At the LAK level, Fe3Ni4Pd in Cmmm (remark: doubtful: it includes the strain energy of another functional's geometry) shows an energy of mixing from Fe3Pd5 and Fe3Ni5 in the Cmmm structure of 22.27 meV/atom. At the HSE level, SrPt3Si2(10-10) in P63/mmc (7.2 Å film) shows a calculated band gap of 0.00 eV. At the r²SCAN level, a slab model of the (100) surface of CuFeSb (about 8 Å thick) shows a work function of 4.54 eV. At the r²SCAN level, CaZrNb2O8 in I-4m2 shows a calculated band gap of 3.66 eV. At the GGA-PBEsol level, Mg3Y2Au4(10-10) in P-3m1 (4.1 Å film) shows a density of states within about 0.2 eV of the Fermi level of 0.606 states/eV per atom. At the r2SCAN+SOC level, the neutral carbon vacancy (V(C)) (site 3 of 8) in HfSiC2 in P3m1 (48-atom cell, from the pure elements) (remark: doubtful: it includes the strain energy of another functional's geometry) shows a formation energy of 3.46 eV. At the HSE level, mercury replacing lithium (Hg(Li)) in MgLi3 in Pm-3m (1 in 24) shows a density of states within about 0.4 eV of the Fermi level of 0.331 states/eV per atom. According to r²SCAN, InAl3As4 in Pmm2 has a bulk modulus of 71 GPa. At the HSE12s+SOC level, boron replacing carbon (B(C)) (site 3 of 3) in Zr8C4O3 in C2/m (1 in 8) shows a density of states within about 0.4 eV of the Fermi level of 0.270 states/eV per atom. At the HSE level, the (100) surface of Mg4ScSe5 in I4/mmm (3.8 Å film) (remark: doubtful: it includes the strain energy of another functional's geometry) shows a surface energy of 0.62 J/m2. According to r2SCAN+D3(BJ), CsTl2NbTe4(001) in I-42m (18.0 Å film) has a surface energy of 0.20 J/m2. According to SevenNet-0 (machine-learned potential), FeSi-type PtAl(001) (4.9 Å film) has a surface energy of 1.17 J/m2. When bulk FePd3 (Pm-3m) is measured, the band gap is 0 eV (a metal, no gap). According to HSE, the (100) surface of FePd3 in I4/mmm (3.8 Å film) has a calculated band gap of 0.00 eV. According to HSE, arsenic replacing nitrogen (As(N)) in P4N3Cl11 in R3 (1 in 6) has a calculated widest gap near the Fermi level of 3.329 eV and a calculated gap between filled and empty levels of 3.329 eV. According to HSE, neutral interstitial fluorine (F(i)) in ScMoO4F in C2/m (28-atom cell) (remark: doubtful) has a calculated gap between filled and empty levels of 0.129 eV. At the r²SCAN level, Ba2In2Bi2P(010) in C2/m (8.6 Å film) shows a work function of 3.79 eV.